Computed values

monoclinic HfO2 [P21/c], Sn on Hf's site next to Ta on Hf's site, charge -1 / DFT-r2SCAN (remark: such values missed their lab check) / initial-state O 1s binding-energy shift from the perfect crystal (one atom 3.1 Å from the defect's centre, the lower in value of 2 sorts there) -0.26 eV / initial-state O 1s binding-energy shift from the perfect crystal (one atom 3.1 Å from the defect's centre, the higher in value of 2 sorts there) 0.10 eV / initial-state O 1s binding-energy shift from the perfect crystal (one atom 3.3 Å from the defect's centre, the lower in value of 2 sorts there) -0.63 eV / initial-state O 1s binding-energy shift from the perfect crystal (one atom 3.3 Å from the defect's centre, the higher in value of 2 sorts there) 0.08 eV / initial-state O 1s binding-energy shift from the perfect crystal (one atom 3.9 Å from the defect's centre) 0.04 eV / initial-state O 1s binding-energy shift from the perfect crystal (one atom 4.0 Å from the defect's centre) -0.51 eV
bixbyite indium(III) oxide, zinc atom occupying an indium lattice site neighboring a titanium atom occupying an indium lattice site, q = 0, In sites with In–O = 2.18 Å (×6) and In–O = 2.13–2.23 Å (×6), respectively / DFT-r2SCAN (remark: such values missed their lab check) / initial-state O 1s binding-energy shift from the perfect crystal (one atom 3.6 Å from the defect's centre, the lower in value of 2 sorts there) -0.28 eV / initial-state O 1s binding-energy shift from the perfect crystal (one atom 3.6 Å from the defect's centre, the higher in value of 2 sorts there) -0.12 eV / initial-state O 1s binding-energy shift from the perfect crystal (one atom 3.7 Å from the defect's centre) -0.11 eV / initial-state O 1s binding-energy shift from the perfect crystal (one atom 4.3 Å from the defect's centre) 0.12 eV / initial-state O 1s binding-energy shift from the perfect crystal (one atom 4.5 Å from the defect's centre) 0.14 eV
ordered Hf0.5Zr0.5O2 [Pc, monoclinic], nitrogen atom occupying an oxygen lattice site neighboring a lanthanum atom occupying a hafnium lattice site, polar orthorhombic polymorph, (001) planes occupied alternately by hafnium and zirconium, defect of net charge +2 at the oxygen position 2.12 to 2.24 Å from 2 Hf and 2.15 to 2.26 Å from 2 Zr / DFT-r2SCAN (remark: such values missed their lab check) / initial-state O 1s binding-energy shift from the perfect crystal (one atom 3.0 Å from the defect's centre, the 3rd highest in value of 3 sorts there) 0.03 eV / initial-state O 1s binding-energy shift from the perfect crystal (one atom 3.0 Å from the defect's centre, the 2nd highest in value of 3 sorts there) 0.44 eV / initial-state O 1s binding-energy shift from the perfect crystal (one atom 3.0 Å from the defect's centre, the highest in value of 3 sorts there) 0.57 eV / initial-state O 1s binding-energy shift from the perfect crystal (one atom 3.4 Å from the defect's centre) -0.02 eV / initial-state O 1s binding-energy shift from the perfect crystal (one atom 3.5 Å from the defect's centre) 0.25 eV / initial-state O 1s binding-energy shift from the perfect crystal (one atom 3.8 Å from the defect's centre) 0.10 eV
monoclinic gallium(III) oxide, platinum atom occupying a gallium lattice site, defect charge +1, Ga site with CN = 6, host d(Ga–O) = 1.94–2.07 Å / DFT-r2SCAN (remark: such values missed their lab check) / initial-state O 1s binding-energy shift from the perfect crystal (one atom 2.0 Å from the defect's centre, the 3rd highest in value of 3 sorts there) 0.90 eV / initial-state O 1s binding-energy shift from the perfect crystal (mean over 2 atoms 2.0 Å from the defect's centre, the 2nd highest in value of 3 sorts there) 1.12 eV / initial-state O 1s binding-energy shift from the perfect crystal (mean over 3 atoms 2.0 Å from the defect's centre, the highest in value of 3 sorts there) 1.18 eV / initial-state O 1s binding-energy shift from the perfect crystal (one atom 3.4 Å from the defect's centre) 0.43 eV
monoclinic ZrO2 [P21/c], Ca on Zr's site next to Ta on Zr's site, charge -1 / DFT-r2SCAN (remark: such values missed their lab check) / initial-state O 1s binding-energy shift from the perfect crystal (one atom 0.7 Å from the defect's centre) 0.10 eV / initial-state O 1s binding-energy shift from the perfect crystal (one atom 2.3 Å from the defect's centre) 0.15 eV / initial-state O 1s binding-energy shift from the perfect crystal (one atom 2.4 Å from the defect's centre) 0.16 eV / initial-state O 1s binding-energy shift from the perfect crystal (one atom 2.6 Å from the defect's centre) -0.55 eV / initial-state O 1s binding-energy shift from the perfect crystal (one atom 3.0 Å from the defect's centre, the 3rd highest in value of 3 sorts there) -0.74 eV / initial-state O 1s binding-energy shift from the perfect crystal (one atom 3.0 Å from the defect's centre, the 2nd highest in value of 3 sorts there) -0.43 eV
alpha-aluminum oxide, chlorine atom occupying an oxygen lattice site neighboring a carbon atom occupying an aluminum lattice site, q = 0 / DFT-r2SCAN (remark: such values missed their lab check) / initial-state O 1s binding-energy shift from the perfect crystal (one atom 2.9 Å from the defect's centre, the higher in value of 2 sorts there) 0.17 eV / initial-state O 1s binding-energy shift from the perfect crystal (one atom 3.3 Å from the defect's centre) 0.06 eV
hafnon (hafnium silicate), titanium atom occupying a hafnium lattice site neighboring a fluorine atom occupying an oxygen lattice site, q = +1 / DFT-r2SCAN (remark: such values missed their lab check) / initial-state O 1s binding-energy shift from the perfect crystal (mean over 2 atoms 3.4 Å from the defect's centre) 0.48 eV / initial-state O 1s binding-energy shift from the perfect crystal (mean over 2 atoms 3.8 Å from the defect's centre) 0.31 eV / initial-state Si 2p binding-energy shift from the perfect crystal (one atom 4.0 Å from the defect's centre) 0.36 eV / initial-state O 1s binding-energy shift from the perfect crystal (one atom 4.9 Å from the defect's centre) 0.54 eV